DFT results

crystal; system; method; remark; result
bare NiAl(110); Al atom (bonded to 3 N, and to Ni of the surface) of intact adsorbed Al(NMe2)3, coverage 1.08 per nm²; RPBE ΔSCF on r2SCAN+rVV10 geometries; its lab check passed, but had no case like this; Al 2p3/2 core-level shift with respect to the substrate line 0.49 eV
Al2O3 (amorphous, 7.2 surface F per nm²); "surface Al atom (bonded to 2 F and 3 O, and to Cl of the adsorbate; 3.3 Å below the adsorbate-free surface's top heavy atom) beside intact adsorbed TiCl4, surface coverage 0.90 nm⁻²"; PBEsol ΔSCF on r2SCAN+rVV10 geometries; "its lab check passed, but had no case like this; one small patch, and a learned potential made the glass; the surface is metastable, as it has a lower form; partly dissociated, with a bond stretched by over 18%; a bond of the surface opens"; Al 2p3/2 core-level shift with respect to the substrate line 0.39 eV
AlN(10-10) (clean surface); "surface Al atom (bonded to 3 N, and to O of the adsorbate; level with the adsorbate-free surface's top heavy atom; Al-N 1.80 to 1.90 Å, Al-adsorbate O 1.86 Å) beside reacted acetic acid (split into C2H3O2 (on Al) and H (on N)), surface coverage 1.08 nm⁻²"; r2SCAN ΔSCF on r2SCAN+rVV10 geometries; "its lab check passed, but had no case like this; other products may be lower"; "Al 2p3/2 core-level shift with respect to the substrate line 0.42 eV; ΔBE_initial(Al 2p3/2) vs. substrate peak 0.15 eV; final-state (screening) contribution to the Al 2p3/2 binding energy shift from the substrate line 0.27 eV"
RuAl(110) (clean surface); "surface Al atom (bonded to 6 Ru and 4 Al, and to Ru of the adsorbate; 0.3 Å below the adsorbate-free surface's top heavy atom) beside intact adsorbed (benzene)(1,3-cyclohexadiene)ruthenium, surface coverage 1.00 nm⁻²"; RPBE ΔSCF on r2SCAN+rVV10 geometries; "its lab check passed, but had no case like this; partly dissociated, with a bond stretched by over 18%; at best metastable, as a reacted form is lower"; Al 2p3/2 core-level shift with respect to the substrate line -0.14 eV
a-Si3N4 with 4.3 NH2/nm² and 4.3 NH/nm²; Al atom (bonded to O and 2 C, and to N of the surface) of intact adsorbed AlMe2(OiPr), surface coverage 0.86 nm⁻²; PBEsol ΔSCF on r2SCAN+rVV10 geometries; "not checked against measurements; one small patch, and a learned potential made the glass; the surface is metastable, as it has a lower form"; Al 2p3/2 core-level binding energy shift ΔEB referenced to Al bonded to O and 2 C in the free Al(CH3)2(OiPr) molecule -2.64 eV
hydroxylated α-cristobalite SiO2(101) (single silanols, 4.9 OH/nm²); Al atom (bonded to 3 C, and to O of the surface) of intact adsorbed Al2Me6, surface coverage 0.61 nm⁻²; r2SCAN ΔSCF on r2SCAN+rVV10 geometries; "not checked against measurements; partly dissociated, with a bond stretched by over 18%"; "core-level Al 2p3/2 binding-energy shift (relative to Al bonded to 4 C in gaseous Al2Me6) -0.53 eV; initial-state part of the Al 2p3/2 shift (relative to Al bonded to 4 C in gaseous Al2Me6) 0.00 eV; final-state (screening) part of the Al 2p3/2 shift (relative to Al bonded to 4 C in gaseous Al2Me6) -0.53 eV"
amorphous HfO2 bearing 6.7 OH groups per square nanometer; Al atom (bonded to O and 2 C, and to O of the surface) of intact adsorbed AlMe2(OiPr), surface coverage 0.84 nm⁻²; r2SCAN ΔSCF on r2SCAN+rVV10 geometries; "not checked against measurements; one small patch, and a learned potential made the glass"; "Al 2p3/2 core-level binding energy shift ΔEB referenced to Al bonded to O and 2 C in the free Al(CH3)2(OiPr) molecule -2.01 eV; initial-state part of the Al 2p3/2 shift (relative to Al bonded to O and 2 C in gaseous AlMe2(OiPr)) -0.68 eV; final-state (screening) part of the Al 2p3/2 shift (relative to Al bonded to O and 2 C in gaseous AlMe2(OiPr)) -1.33 eV"